Task: estimate the PET-OMAD-S (machine-learned potential) result for Ca2Pd6Ge3 (space group P-62m).
Answer: E_form -0.65 eV per atom

Q: What does DFT-HSE06 give for MnNi3Te3Se (space group R3m) (remark: doubtful: it includes the strain energy of another functional's geometry)?
A: The E_form is 0.03 eV per atom.

Q: What does rev-vdW-DF2 give for V4InC2As (space group P-6m2) (remark: doubtful: it includes the strain energy of another functional's geometry)?
A: The E_form is -0.50 eV per atom.

Q: What does r²SCAN+D3(BJ)-ATM give for HfTi2Sb (space group Cmcm)?
A: The E_form is -0.48 eV per atom.

Q: What does optB88-vdW give for RbNaMg2P2 (space group P4mm)?
A: The E_form is -0.71 eV per atom.

Q: What does DFT-PBEsol give for Y2MnSe2S2 (space group Imma)?
A: The E_form is -1.54 eV per atom.

Task: estimate the SevenNet-0 (machine-learned potential) result for MoRhP (space group Pnma).
Answer: E_form -0.68 eV per atom

Q: What does vdW-DF3-opt1 give for Ca3Ag2F8 (space group P2/m) (remark: doubtful: it includes the strain energy of another functional's geometry)?
A: The E_form is -3.04 eV per atom.

Q: What does r²SCAN-L give for SrBiCuS2Se (space group Cmcm) (remark: doubtful: it includes the strain energy of another functional's geometry)?
A: The E_form is -0.99 eV per atom.

Q: What does DFT-PBEsol give for BeCd2SeTe2 (space group I-4m2)?
A: The E_form is -0.39 eV per atom.

Q: What does DFT-PBEsol give for ScAu8Ga2 (space group P-1)?
A: The E_form is -0.33 eV per atom.

Task: estimate the r²SCAN+rVV10 result for Hg3STe2 (space group Imm2) (remark: doubtful: it includes the strain energy of another functional's geometry).
Answer: E_form -0.16 eV per atom

Task: estimate the SOGGA result for Sc6Ir3RhCu2 (space group Cm) (remark: doubtful: it includes the strain energy of another functional's geometry).
Answer: E_form -0.72 eV per atom

Q: What does r²SCAN+SOC give for SrLa5In6 (space group Immm) (remark: doubtful: it includes the strain energy of another functional's geometry)?
A: The E_form is -0.63 eV per atom.

Q: What does DFT-PBEsol give for LaYBi (space group I4/mmm)?
A: The E_form is -0.74 eV per atom.

Q: What does rVV10 give for MgScTi4Co6 (space group I4/mmm)?
A: The E_form is -0.39 eV per atom.